Computed values

| crystal | system | theory | remark | result |
|---|---|---|---|---|
| C$_{2}$H$_{4}$(ads) → 2 CH$_{2}$(ads) on NiSi$_{2}$(111) with Si termination | - | RPBE//rev-vdW-DF2 | the barrier may be too low, as DFT didn't follow the whole path | energy barrier for the surface reaction from the adsorbed initial state 1.79 eV; TS energy vs. gas-phase reactant 1.22 eV |
| bond scission of adsorbed Al(CH$_{3}$)$_{2}$Cl that gives Al(CH$_{3}$)$_{2}$* and Cl* on molybdenum (111) | - | optB88-vdW//rev-vdW-DF2 | the same calculation in rev-vdW-DF2 missed its lab check | energy barrier for the surface reaction from the adsorbed initial state 0.28 eV; TS energy vs. gas-phase reactant -2.86 eV |
| bond scission of adsorbed CH$_{3}$NH$_{2}$ that gives CH$_{2}$NH$_{2}$* and H* on copper (111) | - | rev-vdW-DF2 | this method missed its lab check | energy barrier for the surface reaction from the adsorbed initial state 1.49 eV; TS energy vs. gas-phase reactant 0.66 eV |
| the reaction SiH(CH3)2* → Si(CH3)2* + H* on Ru(0001) | - | r2SCAN+rVV10//rev-vdW-DF2 | the same calculation in rev-vdW-DF2 missed its lab check | energy barrier for the surface reaction from the adsorbed initial state 0.05 eV |
| ring opening of adsorbed cyclo[C(CH$_{3}$)(NCH$_{3}$)N(CH$_{3}$)Si] to SiC(CH$_{3}$)(NCH$_{3}$)$_{2}$* on Ir(111) | - | r2SCAN+rVV10//rev-vdW-DF2 | the same calculation in rev-vdW-DF2 missed its lab check; only an estimate, as no saddle converged; further bonds break past the saddle; the top lies below the separated reactants or products | energy barrier for the surface reaction from the adsorbed initial state 1.47 eV |
| H atom transfer from adsorbed CHOH to the Si-terminated TaSi$_{2}$(10-12) surface, leaving HCO* | - | r2SCAN+rVV10//rev-vdW-DF2 | the same calculation in rev-vdW-DF2 missed its lab check; the surface itself rearranges | energy barrier for the surface reaction from the adsorbed initial state 0.55 eV |
| reaction Co(CH$_{3}$NC(CH$_{3}$)NCH$_{2}$)* → Co* + CH$_{3}$NC(CH$_{3}$)NCH$_{2}$* on Co/Si-terminated CoSi(100) | - | r2SCAN+rVV10//rev-vdW-DF2 | the same calculation in rev-vdW-DF2 missed its lab check; the energy of spin polarization is rev-vdW-DF2's; the slab's lower magnetic state isn't used | energy barrier for the surface reaction from the adsorbed initial state 0.95 eV |
| elementary step Al(CH$_{3}$CH(CH$_{2}$)CH$_{3}$)Cl* → Cl* + Al(CH$_{3}$CH(CH$_{2}$)CH$_{3}$)* on the Al/Ir termination of IrAl(110) | - | rev-vdW-DF2 | this method missed its lab check | energy barrier for the surface reaction from the adsorbed initial state 0.23 eV |
| CH$_{2}$NH$_{2}$* fragmentation step giving CH$_{2}$* + NH$_{2}$* on a HfN(100) slab with an Hf/N mixed termination | - | RPBE//rev-vdW-DF2 | the program warned about an electronic state | energy barrier for the surface reaction from the adsorbed initial state 1.00 eV |
| the reaction Zr(N(CH3)2)* → Zr* + N(CH3)2* on Si-terminated ZrSi2(021) (axes c < a < b) | - | optB88-vdW//rev-vdW-DF2 | the same calculation in rev-vdW-DF2 missed its lab check; the barrier may be too low, as DFT didn't follow the whole path | energy barrier for the surface reaction from the adsorbed initial state 1.41 eV |
| H atom transfer from adsorbed SiH$_{3}$CH$_{2}$CHCH$_{2}$ to the Si-terminated CoSi$_{2}$(111) surface, leaving SiH$_{2}$CH$_{2}$CHCH$_{2}$* | - | RPBE//rev-vdW-DF2 | the reactant is unbound in this method, so this means little | energy barrier for the surface reaction from the adsorbed initial state 0.77 eV |
| bond scission of adsorbed RhO(CH$_{2}$CHCH$_{2}$) that gives Rh(CH$_{2}$CHCH$_{2}$)* and O* on rhodium (111) | - | rev-vdW-DF2 | this method missed its lab check | energy barrier for the surface reaction from the adsorbed initial state 0.15 eV |
| the reaction AlH3(N(CH3)3)* → AlH3* + N(CH3)3* on Al/Ni-terminated NiAl(110) precovered with 1.8 (Cp) per nm² | 1.64 nm² cell | RPBE//rev-vdW-DF2 | only an estimate, as no saddle converged | energy barrier for the surface reaction from the adsorbed initial state 0.36 eV; TS energy vs. gas-phase reactant -0.43 eV |
| Al(C$_{2}$H$_{5}$)$_{3}$Cl(ads) → Al(C$_{2}$H$_{5}$)$_{3}$(ads) + Cl(ads) on Al$_{3}$Sc(111) with mixed Al/Sc termination | - | RPBE//rev-vdW-DF2 | the barrier may be too low, as DFT didn't follow the whole path | energy barrier for the surface reaction from the adsorbed initial state 0.19 eV |
| bond scission of adsorbed WO$_{2}$Br that gives WO$_{2}$* and Br* on tungsten (110) | - | rev-vdW-DF2 | this method missed its lab check; an earlier saddle may be higher | energy barrier for the surface reaction from the adsorbed initial state 0.32 eV |
| the reaction CH3CHCH* → CH2CHCH* + H* on Si-terminated C54-TiSi2(111) | - | RPBE//rev-vdW-DF2 | - | energy barrier for the surface reaction from the adsorbed initial state 1.42 eV |